Computed values

| compound | space group | case | functional | maximum first-shell Ti–neighbour separation r_max [Å] | lattice strain perpendicular to the (001) planes [%] |
|---|---|---|---|---|---|
| WTiSi2 | Pmm2 | +1% biaxial strain in the (001) plane | DFT (r2SCAN) | 3.097 | -1.063 |